Task: estimate the r2SCAN with a full core hole result for an O atom (neighbours Ga at 2.03 Å (which has 5 O), Zn at 2.03 Å (4 O), Zn at 2.07 Å (4 O), Zn at 2.12 Å (4 O)) in amorphous oxide of Ga and Zn in the atomic ratio 1:5 (quenched, defect-free, sample ID 6, 1 eV broadening applied, energy calibrant: measured ZnO peak) (remark: such values missed their lab check; a learned potential made the glass).
Answer: oxygen K-edge photoabsorption onset (defined by σ reaching 0.25 Mb) 532.02 eV, centroid energy of the O K-edge absorption spectrum between 528 and 548 eV 538.25 eV and X-ray energy at which the O K-edge absorption has its only peak 533.9 eV

Task: estimate the r2SCAN with a full core hole result for an O atom (neighbours Ga at 1.88 Å (which has 5 O), Ga at 1.92 Å (5 O), Ga at 1.92 Å (5 O)) in amorphous oxide of In and Ga in the atomic ratio 1:5 (quenched, defect-free, sample ID 7, 1 eV broadening applied, energy calibrant: measured ZnO peak) (remark: such values missed their lab check; a learned potential made the glass).
Answer: oxygen K-edge photoabsorption onset (defined by σ reaching 0.25 Mb) 533.14 eV, centroid energy of the O K-edge absorption spectrum between 528 and 548 eV 539.05 eV, position of the 1st of 3 absorption peaks at the O K edge 535.2 eV, position of the 2nd of 3 oxygen K-edge absorption peaks 537.6 eV and hν at O K-edge XAS peak 3 of 3 544.0 eV

Task: estimate the r2SCAN with a full core hole result for an O atom (neighbours In at 2.01 Å (which has 6 O), In at 2.05 Å (6 O), In at 2.11 Å (6 O)) in amorphous-phase In2O3 (quenched, defect-free, sample ID 7, 1 eV broadening applied, energy calibrant: measured ZnO peak) (remark: such values missed their lab check; a learned potential made the glass).
Answer: oxygen K-edge photoabsorption onset (defined by σ reaching 0.25 Mb) 531.40 eV, centroid energy of the O K-edge absorption spectrum between 528 and 548 eV 538.37 eV, position of the 1st of 4 absorption peaks at the O K edge 533.8 eV, position of the 2nd of 4 oxygen K-edge absorption peaks 536.6 eV, hν at O K-edge XAS peak 3 of 4 539.5 eV and 4th peak energy in O K-XANES (of 4 peaks) 542.6 eV

Q: What does LAK with a full core hole on r2SCAN geometries give for an O atom (neighbours Ga at 1.85 Å (which has 4 O), Ga at 1.91 Å (4 O), Zn at 2.11 Å (4 O); 1.55 Å from the defect) at an O vacancy (charge +2; the missing O was bonded to 2 Ga and 2 Zn; nearest metals Ga at 1.8 Å, Ga at 2.0 Å, Zn at 2.1 Å, Zn at 2.6 Å and Zn at 3.4 Å) in amorphous oxide of Ga and Zn in the atomic ratio 1:1 (broadening of 1 eV, energy axis shifted so the ZnO peak matches experiment) (remark: such values missed their lab check; a learned potential made the glass)?
A: The oxygen K-edge photoabsorption onset (defined by σ reaching 0.25 Mb) is 532.35 eV, the centroid energy of the O K-edge absorption spectrum between 528 and 548 eV is 538.29 eV, the position of the 1st of 2 absorption peaks at the O K edge is 534.0 eV and the position of the 2nd of 2 oxygen K-edge absorption peaks is 542.0 eV.

Q: What does r2SCAN with a full core hole give for an O atom (neighbours Zn at 2.00 Å (which has 4 O), Zn at 2.05 Å (4 O), In at 2.11 Å (6 O), In at 2.15 Å (5 O)) in amorphous InGaZnO4 of low density (4.75 g/cm³) (defect-free, quenched sample 6, 1 eV broadening, energy scale calibrated to ZnO's measured peak) (remark: such values missed their lab check; a learned potential made the glass)?
A: The oxygen K-edge photoabsorption onset (defined by σ reaching 0.25 Mb) is 531.76 eV, the centroid energy of the O K-edge absorption spectrum between 528 and 548 eV is 538.52 eV, the position of the 1st of 3 absorption peaks at the O K edge is 533.9 eV, the position of the 2nd of 3 oxygen K-edge absorption peaks is 537.6 eV and the hν at O K-edge XAS peak 3 of 3 is 541.0 eV.